Calculated properties

## Cu substituting for Ru at the metastable form of the coincidence interface of RuAl(110) with O-terminated α-quartz SiO2(0001), substituting on the most compressed Ru site, one solute atom per 1.26 nm², matched at 10:6 surface cells, rotated by 0°, SiO2 strained by 1.1% and -1%
r2SCAN meta-GGA results
remark: not checked against measurements; an idealized interface, with no sites tried inside the SiO2; the partner has distorted; the clean interface may be only metastable; the host has moments that may be an artifact; the interface was relaxed in a higher electronic state
solute binding energy relative to a substitutional site in bulk RuAl, negative if bound: 0.61 eV

## monoclinic P21/c Hf0.5Zr0.5O2, polar-phase (101) in-plane lattice, ε∥ = -2%, this phase in its lowest-energy epitaxial orientation, single quasirandom Hf16Zr16O64 supercell
r²SCAN+rVV10 results
remark: the monoclinic phase is strongly distorted
effective coordination number around Hf: 6.1
average bond length of Hf: 2.104 Å
effective coordination number around Zr: 6.2
average bond length of Zr: 2.120 Å
effective coordination number around O: 3.2
average bond length of O: 2.116 Å

## Cu [#225], gold at a substitutional copper site at the extrinsic stacking fault on the (111) plane
r2SCAN meta-GGA results
remark: not checked against measurements
ΔE_seg (site adjacent to the fault plane, nearest position, negative = segregation favored): -0.006 eV
minimum segregation energy among sites near the fault, negative if attractive: -0.010 eV

## *MoO2I → *MoO2 + *I over Mo(321)
harmonic transition-state theory on r²SCAN+rVV10//rev-vdW-DF2 results
remark: the same calculation in rev-vdW-DF2 missed its lab check on barriers
log10(k1/s⁻¹), forward step, T = 200 °C: 11.1
log10(k1/s⁻¹), forward step, T = 300 °C: 11.3
log10(k1/s⁻¹), forward step, T = 400 °C: 11.4
log10 of the site-normalized backward rate constant in s⁻¹ at unit coverages, 300 °C: 2.8

## freestanding (101)-oriented tetragonal HfO2 (P42/nmc) thin film with a thickness of 6 cation layers, bare slab with 2 Sm replacing surface-layer Hf and 1 oxygen vacancy per 45 Å² in-plane cell, indices in the 3.6 × 3.6 × 5.2 Å basis
PBEsol on r²SCAN+rVV10 geometries results
remark: not checked against measurements; the doped film is only metastable
solution energy (taking up bixbyite Sm2O3 and giving off monoclinic HfO2): -0.983 eV per Sm
change in E_vac(dopant side) − E_vac(far side) due to doping: -0.24 eV

## free pair of neutral boron and zirconium atoms, b = 0 trajectory on the lowest electronic state found, as a function of relative translational energy
scalar-relativistic LDA results
remark: not checked against measurements
classical turning point at 1 eV: 1.402 Å
classical turning point at 3 eV: 1.339 Å
classical turning point at 10 eV: 1.200 Å
classical turning point at 30 eV: 1.018 Å
classical turning point at 100 eV: 0.791 Å
classical turning point at 300 eV: 0.574 Å

## ClF3 adsorbed on the clean NiAl(110) surface, coverage 1.08 per nm², reacted: split into Cl (on Al and Ni) and 3 × F (on Al), 3 Cl-F bonds opened
r²SCAN+rVV10 in VASP results
remark: this method missed its lab check
reactive adsorption energy from the gas (negative if exothermic): -11.46 eV

## a-Si3N4 with 4.3 NH2/nm² and 4.3 NH/nm², (cyclopentadienyl)tris(dimethylamido)hafnium adsorbed on a full inhibitor layer of CF3COOH (bound by CF3COOH + NH2* → C2O2F3* + NH3; 3.4 per nm²), 1.16 nm² of surface per supercell
transition-state theory on optB88-vdW//r²SCAN+rVV10 results
remark: not checked against measurements; one patch of a glass that a learned potential made; the slab has a lower form; with estimated vibrations
Arrhenius E_des for intact molecular desorption at 250 °C: 0.94 eV
decadic logarithm of the molecular desorption rate constant in s⁻¹ at 150 °C: 7.9
decadic logarithm of the molecular desorption rate constant in s⁻¹ at 250 °C: 10.1
decadic logarithm of the molecular desorption rate constant in s⁻¹ at 350 °C: 11.5

## InGaZnO4 [#10], Ga-site Cr (Cr_Ga), Ga and Zn ordered in rows, charge 0, spin 3/2, about Cs symmetry, nucleus: In with 6 O at 2.15 to 2.21 Å, 3.63 Å from the atom with the most spin, mean of 2 alike
r²SCAN on HSE06 geometries results
remark: the isotropic part lacks core polarization
Fermi contact hyperfine parameter a of ¹¹⁵In: 23.1 MHz
axial component of the ¹¹⁵In hyperfine tensor, (A∥ − a_iso)/2: 0.90 MHz

## electron-induced dipolar dissociation (DD) of an isolated InBr molecule into In⁺ and Br⁻
r²SCAN-D4//ωB97X-D3(BJ) results
remark: not checked against measurements
0 K thermochemical threshold energy: 6.52 eV

## migration of the H atom from a deeper site toward the Si-terminated (111) surface of NiSi2, H areal density 2.0 × 10¹⁴ cm⁻², depth 2.58–5.16 Å → 0–2.58 Å, lowest-energy subsurface site in each range, w/o tunneling
BEEF-vdW + harmonic transition-state theory on rescaled rev-vdW-DF2 geometries and vibrations results
remark: not checked against measurements
log10 of the rate coefficient in 1/s at 200 °C: 10.9
log10 of the rate coefficient in 1/s at 300 °C: 11.3
log10 of the rate coefficient in 1/s at 400 °C: 11.6

## a-In-Ga-Zn-O (In:Ga:Zn = 1:1:2) containing an O_i defect, -1 charge state, O coordinated by two Zn (2.03, 2.11 Å) and one In (2.22 Å)
r2SCAN meta-GGA results
remark: a learned potential made the glass
net Bader charge of that oxygen atom: -0.94 e

## gaseous PbF2
ωB97M-V//PBE0-D3(BJ) results
ground-state spin multiplicity: 1

## complex of one oxygen vacancy and 2 fluorine atoms near the a-HfO2/a-In3GaZn2O8 interface, 0.5 angstroms inside the In3GaZn2O8 (amorphous) from interface 1
HSE06 hybrid DFT results
remark: one site in one model; not checked against measurements
E_bind (>0 if bound) with respect to 2 separate F_i at 5.4 Å inside a-In3GaZn2O8, EF at the a-In3GaZn2O8 conduction-band minimum: 3.98 eV

## loss of one CH3CH(CH2)CH3 ligand from Ti(CH3CH(CH2)CH3)I3* to form TiI3* and CH3CH(CH2)CH3* on aluminum-terminated Al3Ti(110)
RPBE//rev-vdW-DF2 results
remark: the program warned about an electronic state
barrier height from the adsorbed reactant to the transition state: 0.30 eV

## zinc-blende AlAs [F-43m], Sn on Al's site
HSE06 hybrid DFT results
remark: a further charge may be stable; this method missed its lab check
most positive stable charge state: 1 e
lowest charge state that is stable: 0.00 e

## thermal ALD of Ru on Ru(10-15) from Ru(dmbd)(CO)3, then H2, doses: 10 Pa for 2 s then 100 Pa for 10 s, with 5 s purges, dmbd: 2,3-dimethylbutadiene
a mean-field microkinetic model on optB88-vdW//rev-vdW-DF2 (worse than guessing on published processes) results
remark: this model missed its lab check; every site acts as a step edge in the model; the model has no sink for the precursor's carbon, so any that stays limits growth; no growth of Ru; that may be false, as this functional puts deposition too far uphill
net Ru GPC at 100 °C: 0.00 atoms/nm²

## bare monoclinic ZrO2(-111), F atom (bonded to Zr of the surface) of reacted HF (split into F (on Zr) and H (on O)), coverage 0.75 per nm²
HSE06 ΔSCF on r²SCAN+rVV10 geometries results
remark: its lab check passed, but had no case like this; other products may be lower
F 1s core-level binding energy (CLBE, from the surface's pre-adsorption vacuum level, aligned to one measured peak): 688.93 eV

## Au [#225], migration of a substitutional Hf impurity atom into a neighboring V_Au, migration path of 2.92 Å, initial-to-final site vector (0, 0.5, 0.5) in crystal coordinates
LAK + a wind-force scattering model results
remark: the same calculation in r2SCAN missed its lab check; may depend on the cell's size
electron-wind parameter K = ρZ_wind for I ∥ jump vector, counted negative when the wind drives the atom along the electron flow: -321 μΩ cm

## W(110) with adsorbed SiH3(NiPr2) and no other surface species or termination layer, coverage 0.88 per nm², reacted: split into SiC6H16N (on W) and H (on W), 1 C-H bond opened
rev-vdW-DF2 results
remark: the same calculation in r2SCAN+rVV10 missed its lab check; other products may be lower
reactive adsorption energy from the gas (negative if exothermic): -3.84 eV

## amorphous Al2O3 with 7.2 OH/nm², reaction [C6H4N3]* + MoO2Cl2 → Cl* + [C6H4N3]MoO2Cl at a full inhibitor layer of benzotriazole (bound by benzotriazole + OH* → C6H4N3* + H2O; 3.6 per nm²), less one molecule per cell,, in-plane cell area 1.11 nm², pressure of the gas 10 Pa
transition-state theory on r²SCAN+rVV10 results
remark: not checked against measurements; from a constrained structure, not a true saddle; one patch of a glass that a learned potential made; the slab has a lower form; with estimated vibrations
log10 of the prefactor of the reaction from the adsorbed state in s⁻¹ at 400 °C: 13.2
decadic logarithm of the rate coefficient in s⁻¹ for reaction out of the adsorbed state at 400 °C: -0.8

## the reaction OH* → H* + O* on Si-terminated ZrSi2(021) (axes c < a < b)
r²SCAN+rVV10//rev-vdW-DF2 results
remark: not checked against measurements
ΔE of reaction with adsorbates at infinite separation: -0.55 eV

## elementary step H2O* + Cl* → HCl* + OH* on Ir(111)
harmonic transition-state theory on rev-vdW-DF2 results
remark: this method missed its lab check on barriers
common logarithm of the rate constant of the forward reaction in s⁻¹ per site, at 200 °C and unit coverages: -1.5
common logarithm of the rate constant of the forward reaction in s⁻¹ per site, at 300 °C and unit coverages: 1.0
common logarithm of the rate constant of the forward reaction in s⁻¹ per site, at 400 °C and unit coverages: 2.8
log10 of the site-normalized backward rate constant in s⁻¹ at unit coverages, 300 °C: 12.0

## ionizing collision of an electron with a free TiOI molecule producing TiI + O⁺ + 2e
CCSD(T)//ωB97X-D3(BJ) results
remark: not checked against measurements; a large triples correction
0 K thermochemical threshold energy: 20.83 eV